* outward diffusion of F at the Al-terminated γ-TiAl(110) surface, indices of the four-atom cell, the most weakly bound atom of an adsorbed layer of 10.2 F atoms/nm² (7 per cell), with the others left on the surface, from its most stable site 2.15 to 5 Å deep to that up to 2.15 Å deep: RPBE on rescaled rev-vdW-DF2 geometries (remark: not checked against measurements; a whole plane shifted sideways, so it may depend on the slab's size; not the effective barrier, as the route passes a lower minimum that would trap the atom) transition-state energy relative to the initial state, excluding zero-point energy 0.18 eV
* O penetration into hexagonal MoSi2 through its Si-terminated (10-11) surface, 1.4 O atoms/nm², from the lowest-energy site within 2.15 Å below the surface to the lowest-energy site at a depth of 2.15–4.3 Å: r²SCAN+rVV10 on rescaled rev-vdW-DF2 geometries (remark: not checked against measurements; a host atom moved far off its site; not the effective barrier, as the route passes a lower minimum that would trap the atom) transition-state energy relative to the initial state, excluding zero-point energy 1.35 eV
* outward O diffusion at NiAl(100) (Al-terminated), subsurface (up to 2.15 Å deep) → surface, most stable site of each, for the weakest-bound O at 10.6 atoms/nm² (7/cell), others still adsorbed: r²SCAN+rVV10 on rescaled rev-vdW-DF2 geometries (remark: not checked against measurements; the layer reconstructs the surface, and other reconstructions may be lower; a whole plane shifted sideways, so it may depend on the slab's size; metastable, as a structure with a displaced host atom lies lower; a lower minimum on the inner side makes the barrier from there higher; the saddle leads to a state with a displaced host atom; not the effective barrier, as the route passes a lower minimum that would trap the atom) transition-state energy relative to the initial state, excluding zero-point energy 0.09 eV
* outward diffusion of F at the W(110) surface, 1.8 F atoms/nm², from its most stable site 2.15 to 4.3 Å deep to that up to 2.15 Å deep: rev-vdW-DF2 (remark: not checked against measurements; not the effective barrier, as the route passes a lower minimum that would trap the atom) transition-state energy relative to the initial state, excluding zero-point energy 0.93 eV